At the r²SCAN level, neutral antisite K on the Rb sublattice in Rb$_2$KPdF$_6$ in #87 (supercell size: 30 atoms) shows an electronic density of states near the Fermi level (within about 0.4 eV) of 0.286 states/eV per atom.

According to optB88-vdW, Ge_Si (10-fold site) in orthorhombic Y₅Si₃ in Fmmm, No. 69 (1 out of 12) has an electronic density of states near the Fermi level (within about 0.4 eV) of 1.098 states/eV per atom.